Relaxed structures from a DFT study of these cases:
- MoO2Cl2 adsorbed on a full inhibitor layer of aniline (bound by aniline → C6H6N* + ½ H2; 3.3 per nm²) on bare Ru(10-10)
- the reaction MoO2Cl2 → MoOCl2* + O* at a full inhibitor layer of aniline (bound by aniline → C6H6N* + ½ H2; 3.3 per nm²) on bare Ru(10-10)
- the reaction MoO2Cl2 → MoO2Cl* + Cl* at a full inhibitor layer of aniline (bound by aniline → C6H6N* + ½ H2; 3.3 per nm²) on bare Ru(10-10)
- the reaction [C6H5N]H* + MoO2Cl2 → [C6H5N]MoOCl2(OH)* at a full inhibitor layer of aniline (bound by aniline → C6H6N* + ½ H2; 3.3 per nm²) on bare Ru(10-10)
- MoO2Cl2 adsorbed on a full inhibitor layer of aniline (bound by aniline → C6H6N* + ½ H2; 3.3 per nm²), less one molecule per cell, on bare Ru(10-10)
- the reaction MoO2Cl2 → MoO2Cl* + Cl* at a full inhibitor layer of aniline (bound by aniline → C6H6N* + ½ H2; 3.3 per nm²), less one molecule per cell, on bare Ru(10-10)

They can include metastable forms and reference structures, such as a clean host or a free molecule. Learned potentials proposed many of the starting structures, and made any amorphous part.

A slab (C18Cl2H18MoN3O2Ru64), relaxed in r2SCAN+rVV10 with the first 32 atoms held:
108
Lattice="10.788 0 0 -5.394 8.5036 0 0 0 27.5" pbc="T T F"
Ru 0 1.063 6
Ru 2.697 1.063 6
Ru 5.394 1.063 6
Ru 8.091 1.063 6
Ru -2.697 5.315 6
Ru 0 5.315 6
Ru 2.697 5.315 6
Ru 5.394 5.315 6
Ru -1.349 3.189 6.779
Ru 1.349 3.189 6.779
Ru 4.046 3.189 6.779
Ru 6.743 3.189 6.779
Ru -4.045 7.441 6.779
Ru -1.348 7.441 6.779
Ru 1.349 7.441 6.779
Ru 4.046 7.441 6.779
Ru 1.349 1.063 8.336
Ru 4.045 1.063 8.336
Ru 6.743 1.063 8.336
Ru 9.44 1.063 8.336
Ru -1.349 5.315 8.336
Ru 1.349 5.315 8.336
Ru 4.046 5.315 8.336
Ru 6.743 5.315 8.336
Ru 0 3.189 9.114
Ru 2.697 3.189 9.114
Ru 5.394 3.189 9.114
Ru 8.091 3.189 9.114
Ru -2.697 7.441 9.114
Ru 0 7.441 9.114
Ru 2.697 7.441 9.114
Ru 5.394 7.441 9.114
Ru -0.011 1.065 10.703
Ru 2.68 1.066 10.672
Ru 5.409 1.069 10.676
Ru 8.101 1.058 10.713
Ru -2.706 5.313 10.716
Ru 0.004 5.315 10.685
Ru 2.692 5.309 10.699
Ru 5.41 5.321 10.705
Ru 1.339 7.436 11.423
Ru -1.354 3.194 11.463
Ru 1.347 3.158 11.455
Ru 4.055 3.213 11.51
Ru 6.732 3.168 11.469
Ru -4.044 7.448 11.503
Ru 4.056 7.435 11.514
Ru -1.344 7.464 11.458
Ru 4.025 1.066 12.927
Ru -1.321 5.349 12.947
Ru 1.336 5.291 12.923
Ru 6.749 1.037 12.985
Ru 1.327 1.059 13.048
Ru 9.387 1.082 13
Ru 6.713 5.3 12.981
Ru 4.065 5.338 13.098
Ru 0.003 3.283 13.749
Ru 8.089 3.282 13.744
Ru -2.628 7.434 13.743
Ru 2.684 7.365 13.715
Ru 2.742 3.123 13.757
Ru 5.329 3.088 13.816
Ru -0.038 7.534 13.828
Ru 5.443 7.476 13.785
O 6.828 0.018 14.764
N 0.633 0.56 14.994
N 3.378 5.907 15.042
C 9.176 1.408 15.29
C -0.196 1.63 15.349
H 2.613 5.299 15.338
O 4.032 3.045 15.39
H 8.86 0.406 15.55
Mo 4.098 1.098 15.452
H 1.429 0.51 15.626
C 8.287 2.48 15.695
H 5.903 5.224 15.663
C 0.339 2.863 15.828
C -1.971 3.794 15.806
C -0.529 3.981 15.823
Cl -1.43 7.104 15.863
H 7.338 2.215 16.139
H -0.131 4.931 16.149
H 1.363 2.953 16.154
H -2.586 4.585 16.216
C 4.124 6.301 16.193
C 5.444 5.887 16.39
N 2.72 1.135 16.937
H 2.46 7.393 17.018
H 2.342 0.223 17.184
Cl 5.696 1.111 17.215
C 3.485 7.069 17.176
H 4.066 3.388 17.602
C 6.115 6.242 17.56
H -3.66 5.892 17.723
C 2.42 2.042 17.95
C 3.178 3.199 18.186
C 4.162 7.416 18.333
H 0.673 0.942 18.546
C 5.478 6.998 18.533
C 1.283 1.815 18.748
H 3.655 8.008 19.087
C 2.799 4.085 19.185
H 3.406 4.965 19.357
H 5.997 7.249 19.451
C 0.915 2.707 19.738
C 1.67 3.855 19.964
H 0.028 2.512 20.329
H 1.384 4.557 20.737

A slab (C18H18N3Ru64, net moment 0.1 μB), relaxed in r2SCAN+rVV10 with the first 32 atoms held:
103
Lattice="10.788 0 0 -5.394 8.5036 0 0 0 27.5" pbc="T T F"
Ru 0 1.063 6
Ru 2.697 1.063 6
Ru 5.394 1.063 6
Ru 8.091 1.063 6
Ru -2.697 5.315 6
Ru 0 5.315 6
Ru 2.697 5.315 6
Ru 5.394 5.315 6
Ru -1.349 3.189 6.779
Ru 1.349 3.189 6.779
Ru 4.046 3.189 6.779
Ru 6.743 3.189 6.779
Ru -4.045 7.441 6.779
Ru -1.348 7.441 6.779
Ru 1.349 7.441 6.779
Ru 4.046 7.441 6.779
Ru 1.349 1.063 8.336
Ru 4.045 1.063 8.336
Ru 6.743 1.063 8.336
Ru 9.44 1.063 8.336
Ru -1.349 5.315 8.336
Ru 1.349 5.315 8.336
Ru 4.046 5.315 8.336
Ru 6.743 5.315 8.336
Ru 0 3.189 9.114
Ru 2.697 3.189 9.114
Ru 5.394 3.189 9.114
Ru 8.091 3.189 9.114
Ru -2.697 7.441 9.114
Ru 0 7.441 9.114
Ru 2.697 7.441 9.114
Ru 5.394 7.441 9.114
Ru 0 1.073 10.705
Ru 2.698 1.07 10.709
Ru 5.394 1.072 10.702
Ru 8.096 1.065 10.7
Ru -2.702 5.317 10.694
Ru 0.011 5.312 10.706
Ru 2.693 5.305 10.707
Ru 5.386 5.312 10.705
Ru 6.747 3.183 11.445
Ru 1.358 7.446 11.444
Ru -1.343 3.163 11.479
Ru 1.354 3.161 11.507
Ru 4.028 3.204 11.502
Ru 4.046 7.444 11.487
Ru -4.057 7.455 11.458
Ru -1.35 7.45 11.453
Ru -1.32 5.285 12.932
Ru 6.815 5.308 12.946
Ru 6.668 1.042 12.971
Ru 9.375 1.041 13.02
Ru 4.024 1.069 12.999
Ru 1.324 5.334 12.968
Ru 4.06 5.359 13.033
Ru 1.37 1.036 13.073
Ru 5.42 3.234 13.714
Ru 8.086 3.188 13.739
Ru -2.606 7.364 13.697
Ru -0.062 7.452 13.698
Ru 0.002 3.205 13.835
Ru 2.712 3.244 13.83
Ru 5.457 7.391 13.756
Ru 2.603 7.496 13.768
N 0.717 0.415 15
C 9.15 1.067 15.214
C 4.641 5.608 15.198
C -0.235 1.387 15.339
N -1.318 7.065 15.383
C 5.512 4.458 15.479
C 3.254 5.491 15.548
H 8.897 0.077 15.604
C 8.21 2.133 15.581
H -1.465 6.077 15.57
N 2.484 6.594 15.617
H 5.063 6.584 15.554
H 1.468 0.332 15.684
C 4.967 3.189 15.838
C -2.105 3.458 15.845
C 2.711 4.193 15.809
H 6.513 4.715 15.786
C 0.209 2.591 15.918
C 3.529 3.027 15.901
C -0.672 3.696 15.938
H 1.537 6.36 15.908
H 7.258 1.811 15.979
H 1.737 4.236 16.268
H 3.154 2.14 16.402
H 5.574 2.477 16.376
H 1.189 2.598 16.361
H 8.049 4.145 16.395
H -0.328 4.619 16.397
H 5.915 0.106 16.473
C -1.443 7.788 16.59
H -3.427 7.069 16.996
C 5.007 0.062 17.067
C -2.616 7.698 17.354
C 4.887 0.749 18.268
C -2.735 8.396 18.549
H 5.718 1.345 18.628
C 3.712 0.679 19.009
H -3.652 8.326 19.122
H 3.619 1.225 19.94

A slab (C18Cl2H18MoN3O2Ru64, net moment 0.5 μB), relaxed in r2SCAN+rVV10 with the first 32 atoms held:
108
Lattice="10.788 0 0 -5.394 8.5036 0 0 0 27.5" pbc="T T F"
Ru 0 1.063 6
Ru 2.697 1.063 6
Ru 5.394 1.063 6
Ru 8.091 1.063 6
Ru -2.697 5.315 6
Ru 0 5.315 6
Ru 2.697 5.315 6
Ru 5.394 5.315 6
Ru -1.349 3.189 6.779
Ru 1.349 3.189 6.779
Ru 4.046 3.189 6.779
Ru 6.743 3.189 6.779
Ru -4.045 7.441 6.779
Ru -1.348 7.441 6.779
Ru 1.349 7.441 6.779
Ru 4.046 7.441 6.779
Ru 1.349 1.063 8.336
Ru 4.045 1.063 8.336
Ru 6.743 1.063 8.336
Ru 9.44 1.063 8.336
Ru -1.349 5.315 8.336
Ru 1.349 5.315 8.336
Ru 4.046 5.315 8.336
Ru 6.743 5.315 8.336
Ru 0 3.189 9.114
Ru 2.697 3.189 9.114
Ru 5.394 3.189 9.114
Ru 8.091 3.189 9.114
Ru -2.697 7.441 9.114
Ru 0 7.441 9.114
Ru 2.697 7.441 9.114
Ru 5.394 7.441 9.114
Ru -0.003 1.063 10.706
Ru 2.7 1.066 10.704
Ru 5.391 1.066 10.704
Ru 8.099 1.065 10.696
Ru -2.701 5.325 10.701
Ru 0.011 5.31 10.707
Ru 2.698 5.31 10.706
Ru 5.389 5.312 10.706
Ru 6.742 3.191 11.435
Ru 1.358 7.444 11.449
Ru -1.345 3.183 11.471
Ru 1.347 3.159 11.491
Ru 4.03 3.199 11.493
Ru -1.349 7.448 11.455
Ru 4.05 7.44 11.503
Ru -4.038 7.454 11.481
Ru 6.799 5.321 12.943
Ru 4.035 1.03 12.977
Ru 6.695 1.052 12.954
Ru 9.363 1.058 13.012
Ru -1.328 5.342 12.958
Ru 1.336 5.325 12.958
Ru 1.353 1.026 13.074
Ru 4.075 5.341 13.061
Ru 5.409 3.157 13.71
Ru 8.077 3.237 13.707
Ru 0.026 7.442 13.706
Ru -0.007 3.216 13.791
Ru 2.693 3.216 13.779
Ru -2.62 7.375 13.82
Ru 5.449 7.4 13.766
Ru 2.644 7.486 13.769
N 0.597 0.461 14.981
C 9.061 1.183 15.225
C 4.753 5.448 15.237
C -0.318 1.459 15.312
C 3.344 5.458 15.443
C 5.482 4.214 15.546
H 8.801 0.204 15.619
C 8.16 2.274 15.59
H 5.233 6.387 15.588
N 2.678 6.634 15.562
H 1.343 0.343 15.661
C 2.654 4.219 15.691
O 0.095 6.888 15.719
N -2.279 7.978 15.745
H 3.749 0.27 15.758
C 4.794 3 15.834
C -2.099 3.58 15.799
C 0.17 2.653 15.884
C 3.354 2.99 15.863
C -0.673 3.778 15.882
H 6.475 4.326 15.936
H 7.213 1.994 16.021
H -0.834 6.96 16.027
H 1.666 4.361 16.099
H 5.319 2.201 16.349
H -2.681 4.343 16.296
H -0.322 4.715 16.286
H 2.868 2.17 16.376
H 1.136 2.642 16.353
H -3.795 6.005 16.409
C -2.805 7.767 17.015
Mo 1.519 7.091 17.119
C -3.622 6.658 17.25
O 7.001 0.234 17.418
H 3.574 0.945 17.958
C 2.89 0.113 18.094
Cl -0.079 6.116 18.517
Cl 3.167 6.095 18.457
C 6.651 6.397 18.505
H 6.027 5.525 18.659
C -3.029 8.355 19.35
C -3.851 7.252 19.565
H 2.614 0.509 20.174
H -4.255 7.055 20.549

A slab (C12Cl2H12MoN2O2Ru64, net moment 0.3 μB), relaxed in r2SCAN+rVV10 with the first 32 atoms held:
95
Lattice="10.788 0 0 -5.394 8.5036 0 0 0 25" pbc="T T F"
Ru 0 1.063 6
Ru 2.697 1.063 6
Ru 5.394 1.063 6
Ru 8.091 1.063 6
Ru -2.697 5.315 6
Ru 0 5.315 6
Ru 2.697 5.315 6
Ru 5.394 5.315 6
Ru -1.349 3.189 6.779
Ru 1.349 3.189 6.779
Ru 4.046 3.189 6.779
Ru 6.743 3.189 6.779
Ru -4.045 7.441 6.779
Ru -1.348 7.441 6.779
Ru 1.349 7.441 6.779
Ru 4.046 7.441 6.779
Ru 1.349 1.063 8.336
Ru 4.045 1.063 8.336
Ru 6.743 1.063 8.336
Ru 9.44 1.063 8.336
Ru -1.349 5.315 8.336
Ru 1.349 5.315 8.336
Ru 4.046 5.315 8.336
Ru 6.743 5.315 8.336
Ru 0 3.189 9.114
Ru 2.697 3.189 9.114
Ru 5.394 3.189 9.114
Ru 8.091 3.189 9.114
Ru -2.697 7.441 9.114
Ru 0 7.441 9.114
Ru 2.697 7.441 9.114
Ru 5.394 7.441 9.114
Ru 0.003 1.08 10.701
Ru 2.705 1.062 10.704
Ru 5.391 1.061 10.708
Ru 8.102 1.06 10.694
Ru -2.693 5.317 10.698
Ru 0.007 5.326 10.714
Ru 2.694 5.3 10.709
Ru 5.389 5.317 10.693
Ru 6.749 3.182 11.417
Ru 1.351 7.454 11.443
Ru -1.338 3.181 11.478
Ru 1.358 3.165 11.505
Ru 4.032 3.193 11.494
Ru -4.046 7.445 11.451
Ru 4.047 7.442 11.478
Ru -1.349 7.453 11.484
Ru 6.704 1.072 12.949
Ru 6.768 5.266 12.911
Ru 4.005 1.05 13.008
Ru 9.372 1.048 13.007
Ru -1.275 5.322 12.972
Ru 1.311 5.346 12.978
Ru 4.072 5.344 13.025
Ru 1.373 1.027 13.059
Ru 5.435 3.192 13.707
Ru 8.102 3.22 13.713
Ru -2.691 7.296 13.741
Ru 5.433 7.405 13.712
Ru 2.626 7.476 13.73
Ru 0.021 3.198 13.799
Ru 2.721 3.23 13.804
Ru -0.042 7.584 13.887
N 0.669 0.403 14.957
C 9.137 1.129 15.222
C 4.786 5.571 15.184
C -0.239 1.4 15.306
C 5.627 4.411 15.476
C 3.396 5.474 15.483
O -2.912 6.343 15.497
H 5.221 6.537 15.536
N 2.65 6.584 15.542
H 8.854 0.146 15.603
C 8.258 2.231 15.598
H 1.415 0.306 15.653
C -1.989 3.525 15.822
C 2.804 4.203 15.765
H 6.631 4.654 15.774
C 0.278 2.584 15.871
C 3.608 3.05 15.903
C 5.038 3.174 15.85
C -0.558 3.718 15.896
H 1.735 6.393 15.938
H 7.306 1.967 16.026
Mo -1.7 7.571 16.116
H 1.834 4.271 16.231
Cl 0.551 8.363 16.193
H 1.271 2.548 16.283
H -2.575 4.29 16.309
H -0.199 4.645 16.319
H 3.21 2.17 16.382
H 5.612 2.43 16.381
O 2.818 0.392 16.725
Cl -1.308 6.2 17.982

A slab (C12Cl2H12MoN2O2Ru64, net moment 0.2 μB), relaxed in r2SCAN+rVV10 with the first 32 atoms held:
95
Lattice="10.788 0 0 -5.394 8.5036 0 0 0 25" pbc="T T F"
Ru 0 1.063 6
Ru 2.697 1.063 6
Ru 5.394 1.063 6
Ru 8.091 1.063 6
Ru -2.697 5.315 6
Ru 0 5.315 6
Ru 2.697 5.315 6
Ru 5.394 5.315 6
Ru -1.349 3.189 6.779
Ru 1.349 3.189 6.779
Ru 4.046 3.189 6.779
Ru 6.743 3.189 6.779
Ru -4.045 7.441 6.779
Ru -1.348 7.441 6.779
Ru 1.349 7.441 6.779
Ru 4.046 7.441 6.779
Ru 1.349 1.063 8.336
Ru 4.045 1.063 8.336
Ru 6.743 1.063 8.336
Ru 9.44 1.063 8.336
Ru -1.349 5.315 8.336
Ru 1.349 5.315 8.336
Ru 4.046 5.315 8.336
Ru 6.743 5.315 8.336
Ru 0 3.189 9.114
Ru 2.697 3.189 9.114
Ru 5.394 3.189 9.114
Ru 8.091 3.189 9.114
Ru -2.697 7.441 9.114
Ru 0 7.441 9.114
Ru 2.697 7.441 9.114
Ru 5.394 7.441 9.114
Ru -0.004 1.076 10.7
Ru 2.714 1.056 10.714
Ru 5.391 1.074 10.706
Ru 8.095 1.065 10.717
Ru -2.705 5.315 10.694
Ru 0.012 5.306 10.699
Ru 2.697 5.305 10.696
Ru 5.391 5.309 10.703
Ru -1.338 7.44 11.44
Ru -4.063 7.456 11.438
Ru 1.353 7.451 11.443
Ru -1.347 3.179 11.476
Ru 1.359 3.166 11.498
Ru 4.03 3.209 11.496
Ru 6.744 3.184 11.456
Ru 4.053 7.452 11.475
Ru 1.339 5.326 12.949
Ru 9.373 1.05 13.017
Ru 3.999 1.056 12.982
Ru 6.679 1.064 12.999
Ru -1.329 5.308 12.964
Ru 6.814 5.31 12.956
Ru 4.061 5.37 13.035
Ru 1.372 1.041 13.066
Ru 8.097 3.207 13.743
Ru 5.419 3.27 13.717
Ru -2.633 7.347 13.73
Ru -0.03 7.351 13.693
Ru 5.466 7.411 13.74
Ru 2.629 7.464 13.739
Ru 0.018 3.199 13.789
Ru 2.715 3.248 13.817
N 0.677 0.441 14.962
C 4.725 5.668 15.184
Cl 5.854 0.437 15.286
C 9.136 1.165 15.255
C -0.239 1.431 15.308
C 5.601 4.531 15.458
C 3.34 5.544 15.52
H 8.849 0.184 15.631
N 2.583 6.649 15.586
H 5.148 6.638 15.558
H 1.433 0.376 15.651
C 8.284 2.278 15.651
C -1.959 3.576 15.821
C 2.787 4.247 15.779
H 6.599 4.801 15.756
C 0.294 2.612 15.866
C 3.631 3.114 15.921
C 5.054 3.295 15.88
C -0.525 3.757 15.876
H 1.66 6.476 15.982
H 7.358 2.041 16.144
Mo -2.043 7.283 16.215
H 1.288 2.561 16.272
H -2.552 4.335 16.31
H 1.819 4.284 16.251
H -0.143 4.687 16.267
H 3.264 2.207 16.385
H 5.659 2.61 16.451
O 2.842 0.341 16.719
O -3.232 6.218 16.805
Cl -0.165 6.711 17.499
